bare Cu(111) versus amorphous TiO2 with 4.1 OH per nm², initial uptake of trichloro(cyclopentadienyl)hafnium with no inhibitor, precursor at 10 Pa; transition-state theory on r2SCAN+rVV10 (no better than guessing on published processes) (remark: this method missed its lab check on sticking probabilities; first steps on ideal surfaces, not a film's selectivity; one patch of a glass that a learned potential made; the limits are for a further step that takes 1 s or no time; this approach missed its lab check on selectivity); lower bound on the base-10 logarithm of the uptake rate on Cu(111) relative to TiO2 at 150 °C -2.9; lower bound on the base-10 logarithm of the uptake rate on Cu(111) relative to TiO2 at 250 °C -5.7; lower bound on the base-10 logarithm of the uptake rate on Cu(111) relative to TiO2 at 350 °C -7.6; upper limit of the common logarithm of the uptake rate on Cu(111) divided by that on TiO2, 150 °C 0.0; upper limit of the common logarithm of the uptake rate on Cu(111) divided by that on TiO2, 250 °C 0.0; upper limit of the common logarithm of the uptake rate on Cu(111) divided by that on TiO2, 350 °C 0.0